Simulation summary

formula	symmetry	system	theory	remark	result
trigonal TiBaTeO6	P312	-	DFT (r2SCAN)	-	highest longitudinal piezoelectric constant e 0.08 C/m²; highest longitudinal piezoelectric charge constant d 0.8 pC/N; highest shear-mode piezoelectric charge coefficient 1.7 pC/N; hydrostatic piezoelectric strain coefficient (magnitude) 0.0 pC/N; effective g33 along the optimum direction 6.5 mV m/N; (k_t²)_max 0.0 %
trigonal calcium tin selenide Ca2SnSe3	P-3m1	absolute temperature 300 K	r2SCAN+rVV10	-	κL 1.9 W/(m K); lattice thermal conductivity κ_pure of isotopically pure material 1.9 W/(m K); κL at 100 nm grain size 1.5 W/(m K); phononic thermal diffusivity 1.2 mm²/s; CV per unit volume 1.51 MJ/(m³ K); heat-capacity-weighted anharmonic phonon linewidth as a percentage of frequency 4.0
BaPtTeO6	P312	-	DFT (r2SCAN)	signs depend on the cell's orientation	electronic term of the EO tensor element r22 -0.51 pm/V; electronic term of the EO tensor element r41 0.00 pm/V
rhombohedral yttrium silver selenide YAg3Se3	R-3	positive charge carriers (holes)	r2SCAN with spin–orbit coupling	The undoped crystal's own electrons and holes change the coefficient by 10 μV/K or more up to 10¹⁸ per cm³ at 900 K, and the second set's often at heavier doping and lower temperature too. Those values hang on the gap, and on giving electrons and holes the same relaxation time. r2SCAN usually makes a gap too narrow. HSE06 gives these bands a gap of 1.49 eV	thermopower at 600 K for a doping level of 1e+18 cm⁻³ 647 μV K⁻¹; thermopower at 600 K for a doping level of 1e+19 cm⁻³ 450 μV K⁻¹; thermopower at 600 K for a doping level of 1e+20 cm⁻³ 262 μV K⁻¹; thermopower at 600 K for a doping level of 1e+21 cm⁻³ 99 μV K⁻¹
Sr4GeN4	P21/c	-	DFT (r2SCAN)	-	constant-volume specific heat capacity at 298 K 0.398 kJ/(kg K)
rhombohedral magnesium scandium chromium sulfide Mg2ScCr3S8	R-3m	absolute temperature 600 K	DFT (r2SCAN)	-	frequency ω at which the normalized cumulative κL reaches 50% 58 cm-1; frequency ω at which the normalized cumulative κL reaches 90% 157 cm-1
monoclinic thallium manganese chloride Tl2Mn3Cl8	C2/m	absolute temperature 300 K	r2SCAN+U+rVV10	-	median free path ℓ of the phonons that carry heat 12 nm; median group velocity vg of the heat carriers 1.4 km s⁻¹; median phonon scattering time for heat-carrying modes 8.2 ps
tetragonal NbOCl3	P-42_1m	n-type conduction	HSE06 with spin–orbit coupling	The electrons are so heavy that they may hop rather than move in bands, which the calculation assumes	maximum power factor per unit relaxation time (PF/τ) at room temperature 5.6 ×10¹⁰ W/(m K² s); maximum power factor per unit relaxation time (PF/τ) at 600 K 12 ×10¹⁰ W/(m K² s); maximum power factor per unit relaxation time (PF/τ) at 900 K 16 ×10¹⁰ W/(m K² s)
tetragonal lanthanum magnesium oxide La2MgO4	I4/mmm	-	DFT (r2SCAN)	has imaginary modes	maximum imaginary frequency in the phonon spectrum (given as negative) -110 cm-1; upper limit of the phonon spectrum 743 cm-1; frequency of the highest longitudinal optical (LO) mode at the Γ point 743 cm-1
orthorhombic barium silver tin selenide BaAg2SnSe4	I222	-	r2SCAN+rVV10 and r2SCAN	-	elastic constant C11 87.0 GPa; elastic constant C12 38.8 GPa; elastic constant C13 27.6 GPa; elastic constant C22 46.8 GPa; elastic constant C23 23.0 GPa; elastic constant C33 46.3 GPa
rhombohedral iridium sulfide Ir2S3	R-3c	absolute temperature 300 K	DFT (r2SCAN)	-	κph ∥ a 32 W/(m K); lattice thermal conductivity along [010] 32 W/(m K); lattice thermal conductivity along the c axis 33 W/(m K)
triclinic TeO2	P-1	-	r2SCAN+rVV10 and r2SCAN	-	strongest infrared line wavenumber 239 cm-1; maximum IR mode intensity 359 km/mol; total infrared absorption intensity 3219 km/mol; highest infrared-active longitudinal optical mode frequency 756 cm-1
tetragonal sodium protactinium fluoride Na3PaF8	I4/mmm	positive charge carriers (holes)	r2SCAN with spin–orbit coupling	-	thermopower at 600 K for a doping level of 1e+18 cm⁻³ 819 μV K⁻¹; thermopower at 600 K for a doping level of 1e+19 cm⁻³ 620 μV K⁻¹; thermopower at 600 K for a doping level of 1e+20 cm⁻³ 423 μV K⁻¹; thermopower at 600 K for a doping level of 1e+21 cm⁻³ 230 μV K⁻¹
monoclinic YBS3	P2_1/c	n-type conduction	r2SCAN with spin–orbit coupling	-	maximum power factor per unit relaxation time (PF/τ) at room temperature 12 ×10¹⁰ W/(m K² s); maximum power factor per unit relaxation time (PF/τ) at 600 K 24 ×10¹⁰ W/(m K² s); maximum power factor per unit relaxation time (PF/τ) at 900 K 27 ×10¹⁰ W/(m K² s)
triclinic Sr2As6O11	P1	-	DFT (r2SCAN)	-	strongest infrared line wavenumber 560 cm-1; maximum IR mode intensity 1306 km/mol; total infrared absorption intensity 12158 km/mol; highest infrared-active longitudinal optical mode frequency 876 cm-1
tetragonal Cu2YLaO2Te2	P4mm	-	DFT (r2SCAN)	has imaginary modes	maximum imaginary frequency in the phonon spectrum (given as negative) -11 cm-1; upper limit of the phonon spectrum 530 cm-1; frequency of the highest longitudinal optical (LO) mode at the Γ point 527 cm-1